Computed values

Q: What does DFT-PBEsol give for Ni substituting for Pt (8-fold site) in Y2HfPt3Si4 (P-4m2) (1 in 9) (remark: doubtful: it relaxed to a cell whose proportions differ from the given one's by over 8%)?
A: The substitution energy is 1.29 eV.

Task: estimate the DFT-PBEsol result for a Ge substitutional on Sb in copper indium antimonide (Cu4InSb) (F-43m) (1 in 4) (remark: doubtful).
Answer: substitution energy -0.08 eV

Q: What does DFT (LDA) give for a Sn substitutional on Ge in yttrium cadmium germanide (Y2CdGe2) (P4/mbm) (1 in 12) (remark: doubtful: it includes the strain energy of another functional's geometry)?
A: The substitution energy is 0.57 eV.

Q: What does r2SCAN+rVV10 give for a P substitutional on O (site 3 of 3) in yttrium bismuth oxide (Y3BiO3) (P-1) (1 in 12)?
A: The substitution energy is 4.14 eV.

Q: What does DFT-r2SCAN give for Rh substituting for Ir in CaIrO3 (P6322) (1 in 6)?
A: The substitution energy is -0.54 eV.

Task: estimate the DFT-r2SCAN result for a Mg substitutional on Ti in anatase TiO2 (1 in 10).
Answer: substitution energy 6.72 eV

Task: estimate the DFT-r2SCAN result for a Sn substitutional on Ge (site 1 of 3) in ordered Si0.5Ge0.5 (P-6m2) (1 in 24).
Answer: substitution energy 0.52 eV

Task: estimate the DFT-PBEsol result for Ga substituting for Cd (site 1 of 3) in Cd6ZnS7 (F222) (1 in 12).
Answer: substitution energy 0.83 eV

Q: What does r2SCAN+SOC give for a La substitutional on Ba in intermetallic BaRh2Zn2 (I4/mmm) (1 in 5) (remark: doubtful: it includes the strain energy of another functional's geometry)?
A: The substitution energy is -1.39 eV.

Task: estimate the DFT-r2SCAN result for an As substitutional on O in delafossite PdCoO2 (1 in 14).
Answer: substitution energy 5.18 eV

Task: estimate the DFT-HSE06 result for a Nb substitutional on Pd in titanium palladium germanide (TiPdGe) (P31m) (1 in 9).
Answer: substitution energy 0.42 eV

Task: estimate the DFT-HSE06 result for a Ge substitutional on P (site 3 of 3) in ordered In0.6Al0.4P0.6Sb0.4 (Cm) (1 in 9) (remark: doubtful: it includes the strain energy of another functional's geometry).
Answer: substitution energy 1.69 eV

Q: What does DFT-r2SCAN give for a B substitutional on O in iron gold oxide (Fe3AuO) (Cmcm) (1 in 6)?
A: The substitution energy is 2.79 eV.

Q: What does rMS-RPBEl give for an Ag substitutional on Rh in intermetallic Ru2RhAl3 (P4/mmm) (1 in 4) (remark: doubtful: it includes the strain energy of another functional's geometry)?
A: The substitution energy is 1.64 eV.

Task: estimate the r2SCAN+D3(BJ)-ATM result for Al substituting for Hg in MgCd2HgTe4 (I-42m) (1 in 4) (remark: doubtful).
Answer: substitution energy 0.26 eV

Task: estimate the DFT-r2SCAN result for a Mn substitutional on Ru in magnesium ruthenium hydride (Mg2RuH4) (Cmcm) (1 in 8).
Answer: substitution energy 1.75 eV

Task: estimate the PET-OMAD-S (machine-learned potential) result for a Ga substitutional on Al (next to 6 Al and 6 Ta) in titanium tantalum aluminum carbide (TiTa5Al2C4) (P3m1) (1 in 8).
Answer: substitution energy 0.06 eV

Q: What does r2SCAN+rVV10 give for a Hg substitutional on Al in indium chromium aluminum oxide (In2CrAlO6) (R3) (1 in 4)?
A: The substitution energy is 8.97 eV.

Q: What does DFT (LDA) give for a Ni substitutional on Mo in WC-type MoC (1 in 18) (remark: doubtful: it includes the strain energy of another functional's geometry)?
A: The substitution energy is 3.23 eV.

Q: What does DFT (LDA) give for Sb substituting for Ge in Sr3Ga2GeSi (C2) (1 in 5) (remark: doubtful: it includes the strain energy of another functional's geometry)?
A: The substitution energy is -0.31 eV.

Task: estimate the r2SCAN+D3(BJ)-ATM result for a Ga substitutional on Cd (site 2 of 2) in cadmium zinc selenide (Cd2ZnSe3) (P3m1) (1 in 8).
Answer: substitution energy 1.07 eV

Task: estimate the DFT-PBEsol result for a Ge substitutional on Al (site 1 of 5) in scandium aluminum nitride (ScAl5N6) (P3m1) (1 in 20).
Answer: substitution energy 3.67 eV

Q: What does DFT (LDA) give for a Te substitutional on I (site 2 of 4) in molybdenum iodide (MoI3) (Pmmn) (1 in 24) (remark: doubtful: it includes the strain energy of another functional's geometry)?
A: The substitution energy is -2.01 eV.

Q: What does DFT-HSE06 give for Zr substituting for Ti (14-fold site) in Ti3SiC (Cmcm) (1 in 18)?
A: The substitution energy is 0.34 eV.

Task: estimate the mBEEF result for a Mo substitutional on vanadium in L12 VCo3 (1 in 8).
Answer: substitution energy 0.88 eV

Task: estimate the DFT-PBEsol result for a Mg substitutional on Ag in intermetallic AuAg2Sn (P4/mmm) (1 in 16) (remark: doubtful).
Answer: substitution energy -0.85 eV

Q: What does optB88-vdW give for a Ga substitutional on In in InSeS (P21/c) (1 in 8) (remark: doubtful: it includes the strain energy of another functional's geometry)?
A: The substitution energy is 0.02 eV.

Q: What does SG4 give for Ga substituting for Au in AuCu (Pmma) (1 in 16) (remark: doubtful: it includes the strain energy of another functional's geometry)?
A: The substitution energy is -0.38 eV.

Q: What does DFT (LDA) give for a Cl substitutional on Se (site 2 of 3) in Pb3SnSSe3 (Pmm2) (1 in 12) (remark: doubtful: it includes the strain energy of another functional's geometry)?
A: The substitution energy is -0.61 eV.

Q: What does rVV10 give for Se substituting for Te in SnTe2 (C2/m) (1 in 16) (remark: doubtful)?
A: The substitution energy is -0.17 eV.

Q: What does DFT-PBEsol give for an I substitutional on Te (site 6 of 7) in ordered Zr0.75Ti0.25Se0.25Te1.75 (P3m1) (1 in 21) (remark: doubtful: it includes the strain energy of another functional's geometry)?
A: The substitution energy is -0.55 eV.

Q: What does DFT-PBEsol give for a Pd substitutional on Ir in intermetallic ZrIr2Zn (Fm-3m) (1 in 16)?
A: The substitution energy is 0.03 eV.